Simulation summary

Within a mean-field microkinetic model on optB88-vdW//rev-vdW-DF2 (worse than guessing on published processes), thermal ALD of Ru on Ru(10-15) from Ru(chd)(CO)3, then HCOOH (doses: 10 Pa for 2 s then 100 Pa for 10 s, with 5 s purges, chd: 1,3-cyclohexadiene) (remark: this model missed its lab check; every site acts as a step edge in the model; the precursor already loosens a ligand as it lands; the model has no sink for the precursor's carbon, so any that stays limits growth) is found to have a bottom of the ALD process temperature window, scan of 50–400 °C of 50 °C.

Within a mean-field microkinetic model on r2SCAN+rVV10//rev-vdW-DF2 (worse than guessing on published processes), a two-step thermal ALD recipe for Rh on Rh(211) (Rh(EtCp)(chd) → HCOOH) (doses: 10 Pa for 2 s then 100 Pa for 10 s, with 5 s purges, chd: 1,3-cyclohexadiene) (remark: this model missed its lab check; every site acts as a step edge in the model; the precursor already loosens a ligand as it lands; the model has no sink for the precursor's carbon, so any that stays limits growth; the slab's lower magnetic state isn't used) is found to have a bottom of the ALD process temperature window, scan of 50–400 °C of 400 °C.